First-principles data

Within r2SCAN, KH2SI [Pmma] is found to have a formation energy of -0.82 eV/atom.

HfO2 [P42/nmc] (+1% uniaxial strain along [110]) was studied in PBEsol, where its energy relative to the unstrained cell equals 1.514 meV/atom and its uniaxial stress, positive in tension equals 4.425 GPa.

Within HSE06, AlB2GaN4 [Pm] is found to have a volume of 8.2 Å³/atom.

MgGeP2 [I-42d] (+1% biaxial strain in the (100) plane) was studied in HISS+SOC, where its volume equals 22.0 Å³/atom.

Within r²SCAN+D3(BJ), S3Se3Sn2Zr [P3m1] is found to have a volume of 24.6 Å³/atom.

Within LDA, BaO6Sr2Zn3 [C2] (at a pressure of 6 GPa) is found to have a calculated smallest direct gap of 2.428 eV.

AgCdO3SV [P1] was studied in HSE06, where its volume equals 19.1 Å³/atom.

Within LDA, MgZrRhIn [F-43m] is found to have a lowest optical phonon at the zone centre (negative if imaginary) of 83.88 cm⁻¹.

CdPbSeTe [P3m1] was studied in r2SCAN, where its formation energy equals -0.49 eV/atom.

Within r²SCAN+rVV10, K2LiNaO4Zn2 [Cm] is found to have an electron effective mass of 0.36 m_e.

Pd3In [Pm-3m] was studied in rev-vdW-DF2, where its density of states within about 0.2 eV of the Fermi level equals 0.853 states/eV per atom.

Cl6INa [R-3] was studied in PET-MAD-S 1.6+D3(BJ) (machine-learned potential), where its elastic constant C44 equals 9.90 GPa, its Poisson's ratio (Hill average) equals 0.278, its longitudinal speed of sound in a polycrystal equals 3.144 km/s, its transverse speed of sound in a polycrystal equals 1.743 km/s and its elastic Debye temperature equals 192.4 K.

Br2CsF2Rb [I4mm] (at a pressure of 3 GPa) was studied in B3LYP+SOC, where its calculated band gap equals 3.87 eV.

Ag2GeHgSe3Te [Cm] was studied in MS-B86bl, where its calculated band gap equals 0.00 eV.

Ti6Al2As [P-62m] was studied in r2SCAN, where its resistivity at 300 K equals 36.6 μΩ cm.

Within HSE06, MoRuTi2 [P4/mmm] is found to have an elastic constant C13 of 131.5 GPa, an elastic constant C33 of 360.8 GPa, an elastic constant C44 of 78.05 GPa, a Poisson's ratio (Hill average) of 0.325, a longitudinal speed of sound in a polycrystal of 6.337 km/s and a transverse speed of sound in a polycrystal of 3.226 km/s.

Within r2SCAN, BiCo4In4Sb3 [P-43m] is found to have a calculated band gap of 0.00 eV.

Within r2SCAN, CdPb3S2Se2 [R3m] (remark: without LO-TO splitting) is found to have a highest zone-center phonon of 234 cm-1.

Within r2SCAN, Mg2ScSn [P4/mmm] (at a pressure of 2 GPa) is found to have a lowest optical phonon at the zone centre (negative if imaginary) of 149.7 cm⁻¹.

Within PBEsol+DMFT, HfNb4 [C2/m] is found to have a calculated band gap of 0.00 eV.

K6OTe2 [P-3m1] was studied in PET-OMat-S (machine-learned potential), where its elastic constant C44 equals 9.68 GPa, its Poisson's ratio (Hill average) equals 0.239, its longitudinal speed of sound in a polycrystal equals 3.260 km/s, its transverse speed of sound in a polycrystal equals 1.909 km/s and its elastic Debye temperature equals 194.8 K.

Nb2MoAu [Fm-3m] was studied in r2SCAN, where its lowest optical phonon at the zone centre (negative if imaginary) equals 121.2 cm⁻¹.

Al3GaN4 [Amm2] was studied in r2SCAN, where its volume equals 11.1 Å³/atom.

CdO [Cmc21] was studied in HSE06, where its calculated band gap equals 1.11 eV. Experimentally, CdO (Fm-3m) has an optical gap of 2.3 eV (undoped).